A Zn atom (with a share of the trapped electrons; neighbours O at 2.05, 2.11, 2.11 and 2.33 Å; nearest metal Ga at 2.41 Å; 5.27 Å from the defect) at interstitial H (charge -1; as a hydroxyl; nearest metals Ga at 2.3 Å, In at 2.6 Å, In at 2.8 Å, In at 2.8 Å and Ga at 3.0 Å) in amorphous In-Ga-Zn oxide (In:Ga:Zn = 3:1:2) was studied in LAK on r2SCAN geometries (remark: such values missed their lab check; a learned potential made the glass; it may ionize in a larger cell; metals trap two of the electrons, and in HSE06 such forms are almost never as stable as charge +1), where its ⁶⁷Zn C_Q equals -11.3 MHz and its quadrupolar asymmetry equals 0.49.
A Zn atom (bonded to 5 O; 3.58 Å from the defect) at interstitial H (charge -1; as H on metal; nearest metals Zn at 1.6 Å, Zn at 1.6 Å, Ga at 3.0 Å, Zn at 3.5 Å and Zn at 3.6 Å) in amorphous Ga-Zn oxide (Ga:Zn = 1:2) was studied in r2SCAN (remark: such values missed their lab check; a learned potential made the glass; usually not the lowest form at this charge; includes a lasting rearrangement of the glass), where its ⁶⁷Zn C_Q equals -14.3 MHz and its quadrupolar asymmetry equals 0.53.
Within HSE06 on r2SCAN geometries, a Zn atom (bonded to 4 O; to 5 O without the defect; 2.28 Å from the defect) at interstitial H (charge +1; as a hydroxyl; nearest metals Zn at 2.3 Å, Zn at 2.4 Å, Zn at 2.8 Å, Zn at 2.8 Å and Zn at 2.8 Å) in amorphous oxide of In and Zn in the atomic ratio 1:5 (remark: such values missed their lab check; a learned potential made the glass) is found to have a ⁶⁷Zn C_Q of 27.2 MHz.
Within r2SCAN, a Zn atom (bonded to 4 O; 3.58 Å from the defect) at an O vacancy holding one H (charge -1; as H on metal; the missing O was bonded to 2 In, 1 Ga and 1 Zn; nearest metals Ga at 1.8 Å, In at 2.1 Å, In at 2.2 Å, Zn at 2.2 Å and In at 3.5 Å) in amorphous In-Ga-Zn-O (In:Ga:Zn = 5:1:3) (remark: such values missed their lab check; a learned potential made the glass; it may ionize in a larger cell; metals trap two of the electrons, and in HSE06 such forms are almost never as stable as charge +1; the sign means little, as η is near 1) is found to have a ⁶⁷Zn C_Q of -23.1 MHz and a quadrupolar asymmetry of 0.98.
A Zn atom (neighbours O at 1.86, 1.89 and 1.94 Å; nearest metal Zn at 3.04 Å; 2.13 Å from the defect) at an O vacancy (charge +2; the missing O was bonded to 1 In and 3 Zn; nearest metals Zn at 2.1 Å, Zn at 2.1 Å, In at 2.5 Å, Zn at 2.8 Å and In at 3.3 Å) in amorphous oxide of In and Zn in the atomic ratio 1:3 was studied in r2SCAN (remark: such values missed their lab check; a learned potential made the glass), where its ⁶⁷Zn C_Q equals 52.4 MHz and its quadrupolar asymmetry equals 0.39.
A Zn atom (bonded to 4 O and 1 H; to 5 O without the defect; 1.76 Å from the defect) at an O vacancy holding one H (charge +1; as H on metal; the missing O was bonded to 1 In, 2 Ga and 1 Zn; nearest metals Ga at 1.8 Å, Zn at 2.1 Å, Ga at 2.3 Å, In at 2.4 Å and Ga at 3.5 Å) in amorphous In-Ga-Zn oxide (In:Ga:Zn = 1:4:1) was studied in HSE06 on r2SCAN geometries (remark: such values missed their lab check; a learned potential made the glass), where its ⁶⁷Zn C_Q equals 21.6 MHz.
Within LAK on r2SCAN geometries, a Zn atom (bonded to 5 O; 2.59 Å from the defect) at an O vacancy holding two H (charge +2; as one H on metal and a hydroxyl; the missing O was bonded to 2 In and 2 Zn; nearest metals In at 1.9 Å, Zn at 2.1 Å, Zn at 2.2 Å, Ga at 3.1 Å and In at 3.2 Å) in amorphous In-Ga-Zn-O (In:Ga:Zn = 1:1:4) (remark: such values missed their lab check; a learned potential made the glass) is found to have a ⁶⁷Zn C_Q of 18.0 MHz.
A Zn atom (bonded to 4 O; 3.90 Å from the defect) at an O vacancy holding one H (charge -1; as H on metal; the missing O was bonded to 4 Zn; nearest metals Zn at 1.8 Å, Zn at 1.9 Å, Zn at 2.1 Å, Zn at 2.1 Å and Ga at 3.5 Å) in amorphous In-Ga-Zn-O (In:Ga:Zn = 5:1:6) was studied in r2SCAN (remark: such values missed their lab check; a learned potential made the glass; it may ionize in a larger cell; metals trap two of the electrons, and in HSE06 such forms are almost never as stable as charge +1), where its ⁶⁷Zn C_Q equals 26.3 MHz and its quadrupolar asymmetry equals 0.32.
A Zn atom (bonded to 4 O; 3.57 Å from the defect) at an O vacancy holding one H (charge +1; as H on metal; the missing O was bonded to 4 In and 1 Zn; nearest metals Zn at 2.1 Å, In at 2.3 Å, In at 2.3 Å, In at 2.5 Å and In at 2.7 Å) in amorphous oxide of In and Zn in the atomic ratio 2:1 was studied in LAK on r2SCAN geometries (remark: such values missed their lab check; a learned potential made the glass), where its ⁶⁷Zn C_Q equals -25.9 MHz.
A Zn atom (bonded to 4 O at 1.89 to 2.09 Å) in amorphous In-Ga-Zn oxide (In:Ga:Zn = 1:2:1) (defect-free, quenched sample 7) was studied in r2SCAN (remark: such values missed their lab check; a learned potential made the glass), where its ⁶⁷Zn C_Q equals -27.3 MHz and its quadrupolar asymmetry equals 0.50.
Within r2SCAN, a Zn atom (bonded to 4 O; 3.55 Å from the defect) at interstitial H (charge -1; as H on metal; nearest metals In at 1.9 Å, In at 2.0 Å, In at 3.0 Å, Zn at 3.5 Å and Zn at 3.6 Å) in amorphous In-Ga-Zn-O (In:Ga:Zn = 2:1:3) (remark: such values missed their lab check; a learned potential made the glass; usually not the lowest form at this charge; includes a lasting rearrangement of the glass) is found to have a ⁶⁷Zn C_Q of -18.9 MHz and a quadrupolar asymmetry of 0.67.
A Zn atom (neighbours O at 1.95, 2.11 and 2.23 Å; H at 1.73 Å; nearest metal Zn at 2.67 Å; 1.66 Å from the defect) at an O vacancy with one H 2.3 Å away (charge -1; as H on metal; the missing O was bonded to 1 Ga and 3 Zn; the metals nearest to the vacant site are Ga at 1.5 Å, Zn at 1.7 Å, Zn at 1.7 Å, Zn at 2.6 Å and In at 3.4 Å) in amorphous In-Ga-Zn-O (In:Ga:Zn = 1:3:6) was studied in r2SCAN (remark: such values missed their lab check; a learned potential made the glass; metals trap two of the electrons, and in HSE06 such forms are almost never as stable as charge +1), where its ⁶⁷Zn C_Q equals -8.8 MHz and its quadrupolar asymmetry equals 0.73.
Within LAK on r2SCAN geometries, a Zn atom (bonded to 4 O; 3.84 Å from the defect) at an O vacancy with one H 2.2 Å away (charge -1; as H on metal; the missing O was bonded to 2 Ga and 1 Zn; the metals nearest to the vacant site are Ga at 1.6 Å, Ga at 1.6 Å, Zn at 2.1 Å, Ga at 3.2 Å and Zn at 3.4 Å) in amorphous InGaZnO4 quenched at 3 K/ps (remark: such values missed their lab check; a learned potential made the glass; metals trap two of the electrons, and in HSE06 such forms are almost never as stable as charge +1) is found to have a ⁶⁷Zn C_Q of -22.5 MHz.
A Zn atom (bonded to 4 O at 1.91 to 2.02 Å) in amorphous oxide of Ga and Zn in the atomic ratio 2:1 (pristine, quenched model 6) was studied in HSE06 on r2SCAN geometries (remark: such values missed their lab check; a learned potential made the glass), where its ⁶⁷Zn C_Q equals -15.4 MHz.
A Zn atom (bonded to 4 O; 3.06 Å from the defect) at interstitial H (charge +1; as a hydroxyl; nearest metals Ga at 2.4 Å, Zn at 2.5 Å, Ga at 2.6 Å, Zn at 3.1 Å and Zn at 3.1 Å) in amorphous oxide of Ga and Zn in the atomic ratio 1:1 was studied in HSE06 on r2SCAN geometries (remark: such values missed their lab check; a learned potential made the glass; includes a lasting rearrangement of the glass; the sign means little, as η is near 1), where its ⁶⁷Zn C_Q equals -24.2 MHz.
Within HSE06 on r2SCAN geometries, a Zn atom (bonded to 4 O at 1.96 to 2.07 Å) in amorphous In-Zn oxide (In:Zn = 1:2) (defect-free, quenched sample 7) (remark: such values missed their lab check; a learned potential made the glass) is found to have a ⁶⁷Zn C_Q of 43.1 MHz.